| formula | space group | system | theory | remark | result |
|---|---|---|---|---|---|
| La2Rh | R-3m | -0.8% biaxial strain in the (0001) plane | HSE06 | - | calculated bandgap 0.00 eV |
| EuFCl | P4/nmm | - | r2SCAN | - | maximum local spin moment 6.848 μ_B |
| W2O2ClF5 | C2/m, #12 | - | rVV10 | - | B0 53 GPa |
| ordered Al0.75In0.25Te | I-42m, #121 | - | HISS | - | calculated bandgap 0.18 eV |
| TaSnS3Se | P3m1, #156 | - | HSE06+D3(BJ) | without LO-TO splitting | highest phonon wavenumber at q = 0 (without LO–TO splitting) 390 cm⁻¹ |
| AlGaPSb | Pmc21, #26 | - | PBEsol | - | G_VRH 36.34 GPa; E_Hill 92.12 GPa; frequency of the highest optical mode at Γ in the computed cell 429.5 cm⁻¹; excess enthalpy over a mechanical mixture of Pmc21 Al2PSb and Pmc21 Ga2PSb 7.308 meV per atom; Poisson's ratio νH in the Hill approximation 0.268; theoretical Vickers hardness (Hv, empirical model) 5.487 GPa |
| La2ScAu | P4mm, #99 | - | PET-OMat-S (machine-learned potential) | - | formation energy -0.38 eV/atom |
| GaAlB2P4 | Pm, #6 | - | GAM | doubtful | electron effective mass 0.36 m_e |
| TiPtS2Se2 | C2/m | on the lattice of SnPtS2Se2 | rVV10 | - | wavenumber of the lowest-lying optical phonon at the Brillouin zone centre (negative if imaginary) -141.2 cm⁻¹ |
| NiAs-type MgSe | P63/mmc | +3% biaxial strain in the (0001) plane | WC | - | energy difference ΔE with respect to the unstrained lattice 15.73 meV per atom; direction-averaged in-plane stress σip (positive for tension) 3.979 GPa |
| TlNaCdO2 | C2/m | - | PBEsol | without LO-TO splitting | highest phonon wavenumber at q = 0 (without LO–TO splitting) 502 cm⁻¹ |
| Hf6Mn3NiIr2 | Immm, #71 | - | r2SCAN | - | atomic volume 16.2 Å^3/atom |
| NiCu2In4 | R-3m, #166 | under biaxial strain of +3% in the (0001) plane | optB86b-vdW | - | N(E) within ~0.2 eV of EF 0.440 states/eV per atom |
| ZrMoSeTe3 | P3m1, #156 | - | LDA+SOC | - | N(E) within ~0.2 eV of EF 0.361 states/eV per atom |
| Ba2SrZr3O9 | P63/mmc | - | rigid-ion Morse (force field) | doubtful: the cell and its end members may not have kept one structure | excess enthalpy over a mechanical mixture of P63/mmc BaZrO3 and P63/mmc SrZrO3 3.378 meV per atom |
| Ti6InSn | P-6m2, #187 | - | r2SCAN | - | atomic volume 17.9 Å^3/atom |
| Mg2ZnCu2O5 | Imm2, #44 | using the Mg2ZnCd2O5 cell parameters | r2SCAN | - | average nearest-neighbor distance 2.045 Å; mean distance between the copper site and the 4 closest atoms 2.063 Å |
| Ge5C | P3m1, #156 | - | HSE12s | - | calculated bandgap 0.00 eV |
| TiRhAs | F-43m, #216 | - | PBEsol | - | wavenumber of the lowest-lying optical phonon at the Brillouin zone centre (negative if imaginary) 217.6 cm⁻¹; ε∞ (isotropic average) 18.55; long-wavelength refractive index n∞ averaged over polarisation directions 4.307; Δn (ne − no) 0.000 |
| Al2Ga2N3As | Cm | - | HSE06 | - | excess enthalpy over a mechanical mixture of Cm Ga4N3As and Cm Al4N3As -25.07 meV per atom |
| LiTaO2 | P63/mmc, #194 | - | LDA | - | static dielectric constant 13.7 |
| ScInN2 | I41/amd | -0.75% biaxial strain in the (001) plane | HSE06 | - | calculated minimum vertical band gap 2.777 eV |
| Ca2AuGa3 | Cm, #8 | under uniaxial strain of -0.8% in the [001] direction | r2SCAN | - | unit-cell edge length a 10.57 Å; unit-cell parameter b 4.452 Å; unit cell dimension c 7.203 Å; crystallographic density Dx 6.402 g cm⁻³; average nearest-neighbor distance 2.771 Å; shortest Ga–neighbor distance in the first coordination shell 2.609 Å |
| GeTiO4 | Cc, #9 | under biaxial strain of -2% in the (100) plane | GW (G0W0@r²SCAN) | doubtful: the step to a band edge, which was taken from another method's bands, may not hold here | calculated bandgap 7.04 eV |